First-principles data

r²SCAN-D4//ωB97X-D3(BJ) predicts that the gas-phase ion-pair formation e⁻ + GaH(NH3) → Ga(NH3)⁺ + H⁻ + e⁻ (remark: not checked against measurements) has a 0 K thermochemical threshold energy of 7.21 eV. HSE06 on r²SCAN+rVV10 geometries gives the 180° domain wall on (010) in polar orthorhombic (Pca21) HfO2 (with the tetragonal pattern reversed and the polar layers in register, which is locally Pbca, strained across the polar axis by 0% along a and +3% along b) (remark: not checked against measurements) a computed band gap (of a single domain, on the supercell's k-mesh) of 6.04 eV, a computed band gap (with the walls, on the supercell's k-mesh) of 5.91 eV, an upward shift of the valence band top from its single-domain position of -0.01 eV and a CBM relative to the single-domain CBM of -0.14 eV. r²SCAN+rVV10 gives benzaldehyde adsorbed on bare β-Mo2N(001) (intact molecule, surface coverage 0.69 nm^-2) (remark: the surface is metastable, as it has a lower form) a surface distortion energy of 1.07 eV, an adsorbate contribution to the deformation energy of 2.56 eV, an adsorbate-surface interaction energy E_int at the adsorbed geometry of -7.75 eV and a nonlocal correlation contribution to the adsorption energy (dispersion) of -0.85 eV. transition-state theory on r²SCAN+rVV10 (no better than guessing on published processes) gives the initial uptake of MoO2Cl2 after the inhibitor 3-hexyne (100 Pa; a full layer wherever it stays) on bare TiN(100) versus amorphous HfO2 with 6.7 OH per nm² (precursor pressure at the surface 10 Pa) (remark: this method missed its lab check on sticking probabilities; first steps on ideal surfaces, not a film's selectivity; one patch of a glass that a learned potential made; this approach missed its lab check on selectivity; uptake on TiN(100) is rough) a log10(rate on TiN(100) / rate on HfO2) at 250 °C of 0.0, a log10(rate on TiN(100) / rate on HfO2) at 400 °C of 0.0 and a log10(rate on TiN(100) / rate on HfO2) at 550 °C of 0.0. ωB97M-V//ωB97X-D3(BJ) predicts that the gas-phase dissociation PGMEA⁻ (in loosely held pieces) → CH3OCH2CH(O)CH3⁻ + CH3CO (parent molecule: 1-methoxy-2-propyl acetate) (remark: not checked against measurements; the ion is at best metastable) has a ΔE_diss(0 K) of 2.12 eV. rev-vdW-DF2 predicts that inward diffusion of O at the Ru/Si-terminated CsCl-type RuSi(110) surface (O areal density 1.4 nm⁻², initial state: most stable surface site, final state: most stable subsurface site no deeper than 2.15 Å) (remark: not checked against measurements) has an overall classical barrier height (ZPE excluded) of 3.28 eV, a zero-point energy correction to the barrier of -0.01 eV and a rate prefactor ν at 300 °C of 5.2e+12 s⁻¹. r²SCAN on PBEsol geometries gives randomly placed Ru atoms on Al sites in ruthenium monoaluminide (space group Pm-3m, No. 221) (concentration 12% on the aluminum sublattice, 6.1 per 100 sites overall) (remark: run without spin, though such a defect may be magnetic) an approximate percentage of the projected density of states at EF on Ru atoms of 100 % and an approximate percentage of the projected density of states at EF on Al atoms of 0.0 %. r2SCAN predicts that an interstitial Na atom in titanium mononitride (space group Fm-3m, No. 225) has a partial charge on sodium from Bader analysis of 0.73 e, a magnetic moment on the Na atom of 0.0 Bohr magnetons, a trace of the relaxation volume tensor of 17.6 Å³, a nearest Na–N separation of 1.99 Å and a nearest Na–Ti separation of 2.19 Å.